DFT results

Formula	Case	Method	Remark	Mean energy of the second-lowest Nb d level in the conduction band above the valence band edge [eV]	Bottom of the second-lowest Nb d level in the conduction band above the valence band edge [eV]	Highest energy of the second Nb d-like level from the bottom in the conduction band above the top of the valence band [eV]	Occupation of the second Nb d level from the bottom within the conduction band [%]	Localisation on Nb of the next-to-lowest Nb d level in the conduction band [%]
In2O3 (cubic, Ia-3) with a substitutional Nb content of 4.8×10²⁰/cm³ (1.56% of In lattice sites)	periodic neutral impurity centers of point group 2, first coordination shell of 6 O, pristine r2SCAN lattice vectors, non-SOC calculation	TASK on r²SCAN geometries	not checked against measurements	4.72	4.49	4.92	0.0	41